Computed values

| crystal | space group | system | theory | surface energy [J/m2] |
|---|---|---|---|---|
| tetragonal O4RuTa(110) | I41md, no. 109 | 9.6-Å-thick slab | r2SCAN+rVV10 | 1.80 |